| Compound | Symmetry | Functional | Result |
|---|---|---|---|
| tetragonal B2 Os2 Ra1 | I4/mmm, tetragonal | r2SCAN+rVV10 | solar absorptance of a flat surface 63 %; plasmonic FOM (−Re ε/Im ε) at 633 nm 0.00; R(633 nm) 34 %; daylight transmittance at a film thickness of 10 nm 43 %; polarization contrast in reflectance at 633 nm 6 points; E_p,mid/E_p,max of the three principal plasma energies 1 |
| PtBi2 | Fm-3m | r2SCAN+rVV10 | solar absorptance of a flat surface 35 %; plasmonic FOM (−Re ε/Im ε) at 800 nm 1.07 |
| cubic Li1 Mg1 | Fd-3m, cubic | r2SCAN meta-GGA | solar absorptance of a flat surface 21 %; plasmonic FOM (−Re ε/Im ε) at 633 nm 0.79; R(633 nm) 73 %; daylight transmittance at a film thickness of 10 nm 25 %; polarization contrast in reflectance at 633 nm 0 points; E_p,mid/E_p,max of the three principal plasma energies 1 |
| orthorhombic Ni1 Si3 Y1 | Cmmm, orthorhombic | r2SCAN meta-GGA | solar absorptance of a flat surface 47 %; plasmonic FOM (−Re ε/Im ε) at 300 nm 0.00; R(300 nm) 46 %; daylight transmittance at a film thickness of 10 nm 22 %; polarization contrast in reflectance at 300 nm 9 points; E_p,mid/E_p,max of the three principal plasma energies 0.92 |
| trigonal Ba3 Cd1 In2 | P-3m1, trigonal | r2SCAN meta-GGA | solar absorptance of a flat surface 37 %; plasmonic FOM (−Re ε/Im ε) at 633 nm 0.59; R(633 nm) 64 %; daylight transmittance at a film thickness of 10 nm 35 %; polarization contrast in reflectance at 633 nm 1 points |
| orthorhombic Ca1 Cd1 Mg1 | Pnma, orthorhombic | r2SCAN meta-GGA | solar absorptance of a flat surface 23 %; plasmonic FOM (−Re ε/Im ε) at 350 nm 1.22; R(350 nm) 59 %; daylight transmittance at a film thickness of 10 nm 40 %; polarization contrast in reflectance at 350 nm 17 points |
| ThSi2-type BaGe2 | - | r2SCAN meta-GGA | solar absorptance of a flat surface 50 %; plasmonic FOM (−Re ε/Im ε) at 555 nm 0.00; R(555 nm) 35 %; daylight transmittance at a film thickness of 10 nm 45 %; polarization contrast in reflectance at 555 nm 13 points; E_p,mid/E_p,max of the three principal plasma energies 1 |
| hexagonal Ag1 Ba1 Na1 | P-6m2, hexagonal | r2SCAN meta-GGA | solar absorptance of a flat surface 35 %; plasmonic FOM (−Re ε/Im ε) at 633 nm 1.62; R(633 nm) 73 %; luminous transmittance T_lum at a film thickness of 10 nm 63 % |